- Hg3CdSe4 [Pmn21], (110) surface: r²SCAN+rVV10 surface formation energy 0.27 J/m2